Simulation summary

optB88-vdW//r2SCAN+rVV10 gives tricarbonyl(trimethylenemethane)ruthenium adsorbed on a full inhibitor layer of butanal (bound by butanal → C4H7O* + ½ H2; 5.4 per nm²), less one molecule per cell, on Pt (111), bare (in-plane cell area 1.67 nm²) (remark: not checked against measurements; the reference layer relaxed to a lower form) an energy change on adsorption of the intact molecule (negative if bound) of -0.65 eV.
rev-vdW-DF2//r2SCAN+rVV10 gives MoCl5 adsorbed on a full inhibitor layer of acetone (bound by acetone → C3H5O* + ½ H2; 3.4 per nm²) on pristine TiN(100) (in-plane cell area 1.78 nm²) (remark: not checked against measurements) an energy change on adsorption of the intact molecule (negative if bound) of -2.08 eV.
rev-vdW-DF2//r2SCAN+rVV10 gives bis(ethylcyclopentadienyl)ruthenium adsorbed on θ-TaN(0001) with a complete NH layer occupying the sites of the next N layer (in-plane cell area 0.89 nm²) (remark: not checked against measurements; a structure isn't fully relaxed; crowded by its periodic images; its electronic state is in doubt) an energy change on adsorption of the intact molecule (negative if bound) of -0.89 eV.
optB88-vdW//r2SCAN+rVV10 gives MoCl5 adsorbed on (-111) facet of monoclinic HfO2 bearing 2.3 terminal and 2.3 bridging hydroxyl (OH) groups per square nanometer (in-plane cell area 1.31 nm²) (remark: not checked against measurements; includes a rearrangement of the surface) an energy change on adsorption of the intact molecule (negative if bound) of -3.01 eV.
rev-vdW-DF2//r2SCAN+rVV10 predicts that HfCl4 adsorbed on a full inhibitor layer of benzenethiol (bound by PhSH → C6H5S* + ½ H2; 1.9 per nm²), less one molecule per cell, on bare Ru(0001) (1.57 nm² cell) (remark: not checked against measurements) has an energy change on adsorption of the intact molecule (negative if bound) of -2.53 eV.
optB88-vdW//r2SCAN+rVV10 gives HfCl4 adsorbed on a full inhibitor layer of aniline (bound by aniline → C6H6N* + ½ H2; 2.7 per nm²), less one molecule per cell, on W (110), bare (in-plane cell area 1.48 nm²) (remark: not checked against measurements) an energy change on adsorption of the intact molecule (negative if bound) of -2.33 eV.
rev-vdW-DF2//r2SCAN+rVV10 gives MoCl5 adsorbed on a full inhibitor layer of trimethoxy(propyl)silane (bound by Si(nPr)(OMe)3 → SiC6H15O3* + ½ H2; 1.4 per nm²), less one molecule per cell, on Co (0001), bare (in-plane cell area 1.47 nm²) (remark: not checked against measurements; its electronic state is in doubt) an energy change on adsorption of the intact molecule (negative if bound) of -4.26 eV.
HSE06-D3(BJ)//r2SCAN+rVV10 gives H2 adsorbed on β-Si3N4(0001) with 6.0 OH and 6.0 NH per nm², carrying the product of O-H* + Ru(EtCp)(NC4H4) → O-Ru(EtCp)* + pyrrole (in-plane cell area 1.50 nm²) (remark: not checked against measurements; the slab has a lower form) an energy change on adsorption of the intact molecule (negative if bound) of -0.64 eV.
r2SCAN+rVV10 gives H2 adsorbed on a full inhibitor layer of (dimethylamino)dimethyl(octyl)silane (bound by SiMe2(nOct)(NMe2) + H* → SiC10H23* + C2H7N; 0.7 per nm²) on methylated amorphous SiO2 (a model of SiOCH), with 2.8 Si-CH3 and 1.4 OH per nm² (1.45 nm² cell) (remark: this method missed its lab check on layers' densities and losses; one patch of a glass that a learned potential made; the slab may have a lower form) an energy change on adsorption of the intact molecule (negative if bound) of -0.08 eV.
rev-vdW-DF2//r2SCAN+rVV10 gives bis(N,N'-diisopropylacetamidinato)manganese adsorbed on Cu (111), bare (in-plane cell area 1.48 nm²) (remark: this method missed its lab check on desorption; crowded by its periodic images; the adsorbed molecule has a nearly broken bond) an energy change on adsorption of the intact molecule (negative if bound) of -1.87 eV.
optB88-vdW//r2SCAN+rVV10 gives H2 adsorbed on amorphous WO3 with 4.1 OH per nm² (a model of tungsten's native oxide), carrying the product of O-H* + RuCp2 → O-Ru(C5H5)* + CpH (in-plane cell area 1.46 nm²) (remark: not checked against measurements; one patch of a glass that a learned potential made; the precursor's own reaction is doubtful) an energy change on adsorption of the intact molecule (negative if bound) of -0.11 eV.
r2SCAN+rVV10 gives bis(ethylcyclopentadienyl)ruthenium adsorbed on a full inhibitor layer of acetic acid (bound by AcOH + OH* → C2H3O2* + H2O; 4.1 per nm²), less one molecule per cell, on amorphous MoO3 with an OH density of 4.1 nm⁻², as a model of native Mo oxide (in-plane cell area 1.46 nm²) (remark: not checked against measurements; a structure isn't fully relaxed; one patch of a glass that a learned potential made; the reference layer relaxed to a lower form) an energy change on adsorption of the intact molecule (negative if bound) of -0.76 eV.
rev-vdW-DF2//r2SCAN+rVV10 predicts that Mo(CO)6 adsorbed on OH/H-terminated Si0.5Ge0.5(100) (Si-OH and Ge-H on every dimer, alternating from side to side along the row) (in-plane cell area 1.22 nm²) (remark: not checked against measurements; one random arrangement of the alloy) has an energy change on adsorption of the intact molecule (negative if bound) of -0.49 eV.
HSE06-D3(BJ)//r2SCAN+rVV10 predicts that tetrakis(dimethylamido)hafnium adsorbed on a full inhibitor layer of aniline (bound by aniline → C6H6N* + H*; 2.7 per nm²) on clean amorphous Al2O3 (in-plane cell area 1.11 nm²) (remark: not checked against measurements; one patch of a glass that a learned potential made) has an energy change on adsorption of the intact molecule (negative if bound) of -1.35 eV.
rev-vdW-DF2//r2SCAN+rVV10 gives bis(cyclopentadienyl)ruthenium adsorbed on amorphous InGaZnO4 film surface with an areal OH density of 6.9/nm² (in-plane cell area 1.16 nm²) (remark: not checked against measurements; one patch of a glass that a learned potential made; the slab has a lower form) an energy change on adsorption of the intact molecule (negative if bound) of -0.85 eV.
HSE06-D3(BJ)//r2SCAN+rVV10 gives MoCl5 adsorbed on a full inhibitor layer of butanethiol (bound by BuSH + NH2* → C4H9S* + NH3; 3.4 per nm²) on Si(100)(2×1) saturated with one NH2/H pair per dimer (all NH2 on one side of the row) (in-plane cell area 1.18 nm²) (remark: not checked against measurements; its electronic state is in doubt) an energy change on adsorption of the intact molecule (negative if bound) of -0.63 eV.
r2SCAN+rVV10 predicts that tricarbonyl(trimethylenemethane)ruthenium adsorbed on a full inhibitor layer of aniline (bound by aniline → C6H6N* + H*; 3.6 per nm²) on clean CoSi2(111) terminated by a Si-Co-Si trilayer (in-plane cell area 1.10 nm²) (remark: not checked against measurements) has an energy change on adsorption of the intact molecule (negative if bound) of -0.63 eV.
r2SCAN+rVV10 gives (tert-butylimido)tris(dimethylamido)tantalum adsorbed on a full inhibitor layer of aniline (bound by aniline → C6H6N* + ½ H2; 2.6 per nm²) on Mo (110), bare (in-plane cell area 1.54 nm²) (remark: not checked against measurements) an energy change on adsorption of the intact molecule (negative if bound) of -0.95 eV.
r2SCAN+rVV10 predicts that tetrakis(dimethylamido)hafnium adsorbed on a full inhibitor layer of aniline (bound by aniline → C6H6N* + H*; 2.7 per nm²) on bare NiSi(010) surface, indexed in Pnma with b as the shortest axis (in-plane cell area 1.13 nm²) (remark: not checked against measurements; the slab has a lower form) has an energy change on adsorption of the intact molecule (negative if bound) of -1.06 eV.
rev-vdW-DF2//r2SCAN+rVV10 gives trichloro(cyclopentadienyl)hafnium adsorbed on disordered RuO2 layer on Ru(0001), with 3.8 OH per nm² (a model of ruthenium's native oxide) (1.57 nm² cell) (remark: not checked against measurements; a structure isn't fully relaxed; includes a change of the surface's moments; its electronic state is in doubt; one patch of a glass that a learned potential made) an energy change on adsorption of the intact molecule (negative if bound) of -1.59 eV.